{"compound": "O vacancy near the HfO2/SiO2/Si0.75Ge0.25(001) interface (Si0.75Ge0.25 strained to Si)", "system": "0.3 Å into the Si0.75Ge0.25 from interface 1, the upper (001) face of Si0.75Ge0.25 against SiO2, total charge 0, reaction: Si-Si + H2S → Si-SH + H-Si", "method": "DFT-HSE06", "remark": "one path at one site in one model; an end point may not be fully relaxed; more than one step, with one saddle converged; not checked against measurements", "forward reaction barrier [eV]": 2.01}
{"compound": "alpha-Al2O3", "space_group": "R-3c", "system": "Bi on Al's site, charge +1, spin 1/2, about C3 symmetry, nucleus: Al with 6 O at 1.82 to 2.00 Å, 3.43 Å from the atom with the most spin, mean of 3 alike", "method": "PBEsol on HSE06 geometries", "remark": "the isotropic part lacks core polarization", "isotropic hyperfine parameter a for ²⁷Al [MHz]": -3.37, "²⁷Al dipolar hyperfine coupling b (A∥ = a_iso + 2b) [MHz]": 0.45}
{"compound": "gas-phase ligand swap Hf(N(CH3)2)4 + SiH2Cl2 → Hf(N(CH3)2)3Cl + SiH2ClN(CH3)2", "method": "transition-state theory with Eckart tunneling on r²SCAN-D4//ωB97X-D3(BJ)", "remark": "not checked against measurements; a far lower saddle may exist; overstated, as the saddle lies below the reactants", "log₁₀ of the rate coefficient in cm³ molecule⁻¹ s⁻¹ at 100 °C in the high-pressure limit": -11.5, "log₁₀ of the rate coefficient in cm³ molecule⁻¹ s⁻¹ at 200 °C in the high-pressure limit": -12.5, "log₁₀ of the rate coefficient in cm³ molecule⁻¹ s⁻¹ at 300 °C in the high-pressure limit": -13.2, "log₁₀ of the rate coefficient in cm³ molecule⁻¹ s⁻¹ at 400 °C in the high-pressure limit": -13.6}
{"compound": "Pca2₁ ZrO2 with Sr on 6.25% and Mo on 6.25% of the cation sites", "system": "no applied stress, Zr28Sr2Mo2O64 quasirandom supercell (one configuration), homogeneous reversal via polar-spacer layer interchange", "method": "DFT-r2SCAN", "remark": "not checked against measurements", "switching barrier Eb [meV per formula unit]": 11.1, "energy of the switched state relative to the initial state, with the dopant sites unchanged [meV per formula unit]": -4.0, "ferroelectric polarization Ps along c, half of the total reversal 2P_s [μC cm⁻²]": 43.6}
{"compound": "(-111)-oriented HfF4 surface", "system": "reaction Hf* + 4 F* + 2 HNMe2(g) → Hf vacancy + HfF2(NMe2)2(g) + 2 HF(g) at a top Hf atom (originally bonded to 6 F), surface unit cell of 1.78 nm²", "method": "r²SCAN+rVV10", "remark": "this method missed its lab check on which materials etch", "net reaction energy per atom removed [eV]": 5.22}
{"compound": "H-transfer step from adsorbed (CH3)2NNH2 to the Ni(111) surface, (CH3)2NNH2* → CH3N(CH2)NH2* + H*", "method": "harmonic transition-state theory on RPBE//rev-vdW-DF2", "log10(kf/s⁻¹) at 200 °C": 6.3, "log10(kf/s⁻¹) at 300 °C": 7.5, "log10(kf/s⁻¹) at 400 °C": 8.4, "log10 of the reverse rate constant in s⁻¹ at 300 °C, per site at unit coverages": 8.0, "log10 of the reactive sticking probability at 300 °C": -9.4}
{"compound": "Pca2₁ Hf0.5Zr0.5O2 with Sc on 12.5% and W on 6.25% of the cation sites", "system": "no applied stress, one quasirandom Hf13Zr13Sc4W2O64 supercell, single-domain homogeneous reversal, Pbcm-mediated, O crossing from one side of the cation planes to the other", "method": "DFT (LDA)", "remark": "not checked against measurements", "switching barrier Eb [meV per formula unit]": 151.5, "energy of the switched state relative to the initial state, with the dopant sites unchanged [meV per formula unit]": -0.6, "ferroelectric polarization Ps along c, half of the total reversal 2P_s [μC cm⁻²]": 69.7}
{"compound": "a-In-Ga-O (cation ratio In:Ga = 1:1)", "system": "Ga atom (bonded to 4 O; 3.45 Å from the defect) at two interstitial H from a split H2 (charge 0; as one H on metal and a hydroxyl; the metals nearest to either H are In at 1.8 Å, Ga at 2.3 Å, In at 2.7 Å, In at 2.7 Å and In at 2.8 Å)", "method": "HSE06 on r²SCAN geometries", "remark": "such values missed their lab check; a learned potential made the glass", "nuclear quadrupole coupling constant C_Q of ⁷¹Ga [MHz]": 15.4}
{"compound": "CH4 on non-crystalline Si3N4 with surface densities of 4.3 F and 4.3 NH per nm²", "system": "0.86 intact molecules per nm²", "method": "ωB97M-V//r²SCAN+rVV10", "remark": "not checked against measurements; one small patch, and a learned potential made the glass; the surface is metastable, as it has a lower form", "adsorbate binding energy Eb (more negative = stronger binding) [eV]": -0.25}
{"compound": "(110)-oriented CaTiO3/CaHfO3 perovskite superlattice", "system": "P21/c phase, 1/1 cation-layer periodicity, no external stress", "method": "DFT-PBEsol", "remark": "not checked against measurements", "calculated energy band gap [eV]": 3.36}
{"compound": "Rh", "space_group": "Fm-3m", "system": "Mn-O pair (Mn on Rh's site and interstitial O), 108-site supercell", "method": "RPBE on rescaled r²SCAN geometries", "remark": "not checked against measurements; only an order of magnitude, with no vibrational entropy", "equilibrium log₁₀[c_pair/(c1 c2)] in dilute solution at 100 °C (c1 and c2 for unpaired atoms, all concentrations per host atom)": 9.5, "equilibrium log₁₀[c_pair/(c1 c2)] in dilute solution at 400 °C (c1 and c2 for unpaired atoms, all concentrations per host atom)": 5.5}
{"compound": "reactant complex of the gas-phase abstraction Sc(Me-amd)3 + CH3 → Sc(CH3NC(CH2)NCH3)(Me-amd)2 + CH4", "system": "doublet; Me-amd: N,N'-dimethylacetamidinate", "method": "PBE0-D3(BJ)//ωB97X-D3(BJ)", "remark": "not checked against measurements", "relative enthalpy ΔH at 298 K (isolated reactants taken as zero) [kJ mol⁻¹]": -10.7}
{"compound": "hydroxylated β-Ga2O3(010), with 5.8 terminal OH and 5.8 bridging OH per nm²", "system": "C atom (in C9H21O3Ti; bonded to H, O and 2 C; C-O 1.41 Å, C-C 1.52 Å) of the adsorbed product of the step O-H* + Ti(OiPr)4 → O-Ti(OiPr)3* + iPrOH, coverage 0.73 per nm²", "method": "HSE06 ΔSCF on r²SCAN+rVV10 geometries", "remark": "its lab check passed, but had no case like this; the product may have lower forms", "C 1s binding energy (referenced to the vacuum level of the adsorbate-free surface, calibrated to one measured line) [eV]": 292.07}
{"compound": "I adsorbed on clean Ge(100)-p(2×2) with tilted dimers, 1.6 atoms/nm²", "system": "reaction 1/2 I2(g) → I(surface), surface unit cell of 1.28 nm²", "method": "HSE06//r²SCAN+rVV10", "remark": "r2SCAN+rVV10 missed its lab check on metals", "average reaction energy from zero to this coverage [eV]": -1.48}
{"compound": "Ru(EtCp) adsorbed on Ru(10-15) precovered with 11.8 O per nm²", "system": "1.35 nm² surface supercell", "method": "rev-vdW-DF2", "remark": "this method missed its lab check on clean surfaces; an adsorbate's ring lies on the surface, and has nearly left its metal; the search may have missed a lower arrangement of the layer; it binds differently on the clean surface", "ΔE_ads relative to the clean surface (positive = weaker adsorption) [eV]": 1.59}
{"compound": "MgZnSe2", "space_group": "P-4m2, #115", "system": "P on the Zn site (P_Zn), ordered phase of the alloy", "method": "r²SCAN+rVV10 with HSE06 band edges", "remark": "a charge may not be stable; an unsure finite-size correction; the host's gap may be too narrow", "transition level ε(3+/2+) measured from the VBM [eV]": 0.27, "transition level ε(3+/2+) measured down from the CBM [eV]": 2.67}
{"compound": "TiB2", "space_group": "P6/mmm, #191", "system": "Fe diffusion by exchange with a vacancy, substitutional on the Ti site, paired with V_Ti", "method": "optB86b-vdW on r²SCAN geometries", "remark": "not checked against measurements; may not be converged with the cell's size", "solute–vacancy binding energy (positive = attractive) [eV]": 0.11}
{"compound": "an extra In atom in amorphous La2Si2O7", "system": "charge +2, mean over cells' lowest sites", "method": "DFT-r2SCAN", "remark": "this method missed its lab check; a learned potential made the glass", "shortest interatomic distance from In [Å]": 2.12}
{"compound": "a parallel bilayer of CaI2 sliding from AbC AbC to AbC BcA stacking", "system": "sites lettered from the bottom, anions in capitals", "method": "optB86b-vdW", "remark": "not checked against measurements", "a (fixed at the monolayer value) [Å]": 4.447}
{"compound": "clean AlN(10-10)", "system": "C atom (in C2H6N; bonded to 2 H and N, and to N of the surface) of reacted Sn(NMe2)4 (split into C4H12N2Sn (on Al and N), C2H6N (on Al and N) and C2H6N (on Al)), adsorbed at an areal density of 0.59/nm²", "method": "r²SCAN ΔSCF on r²SCAN+rVV10 geometries", "remark": "its lab check passed, but had no case like this; other products may be lower", "C 1s binding energy (referenced to the vacuum level of the adsorbate-free surface, calibrated to one measured line) [eV]": 291.70}
{"compound": "MgAl2O4 spinel", "system": "Ag on the Mg site (Ag_Mg)", "method": "DFT-r2SCAN", "remark": "the spin is unsure", "unpaired-spin count for q = +2": 3, "unpaired-spin count for q = 0": 1, "unpaired-spin count for q = -1": 0.0, "μ_Ag in the PAW sphere at defect charge state q = +2 [μB]": 0.76, "μ_Ag in the PAW sphere at defect charge state q = 0 [μB]": 0.45}
{"compound": "α-cristobalite SiO2(101) slab bearing 4.9 single silanols (≡Si-OH) per square nanometer of surface", "system": "band of the skeletal bend at B bonded to two Cl and O (one mode per cell) at the reacting site after the step O-H* + BCl3 → O-BCl2* + HCl, 1.6 nm² supercell", "method": "rev-vdW-DF2", "remark": "such values missed their lab check in r2SCAN+rVV10; the product may have lower forms; less sure, as it couples to atoms that were held", "harmonic vibrational frequency [cm⁻¹]": 480}
{"compound": "AlI3(ads) → AlI2(ads) + I(ads) on Al-terminated Al3Ti(110), CH3-precovered at 8.6 nm⁻²", "system": "1.4 nm² surface supercell", "method": "r²SCAN+rVV10//rev-vdW-DF2", "remark": "the same calculation in rev-vdW-DF2 missed its lab check on clean surfaces' barriers; the layer has a lower arrangement that the search missed; the layer is metastable; only an estimate, as no saddle converged", "activation barrier relative to the adsorbed reactant [eV]": 3.01, "ETS relative to the gas-phase reactant [eV]": 2.06}
{"compound": "Cu(Me-amd)(g) + CH3(g) → Cu(CH3NC(CH2)NCH3)(g) + CH4(g)", "system": "Me-amd: N,N'-dimethylacetamidinate", "method": "transition-state theory with Eckart tunneling on r²SCAN-D4//ωB97X-D3(BJ)", "remark": "not checked against measurements", "log₁₀ of the rate coefficient in cm³ molecule⁻¹ s⁻¹ at 100 °C in the high-pressure limit": -16.2, "log₁₀ of the rate coefficient in cm³ molecule⁻¹ s⁻¹ at 200 °C in the high-pressure limit": -15.6, "log₁₀ of the rate coefficient in cm³ molecule⁻¹ s⁻¹ at 300 °C in the high-pressure limit": -15.2, "log₁₀ of the rate coefficient in cm³ molecule⁻¹ s⁻¹ at 400 °C in the high-pressure limit": -14.9}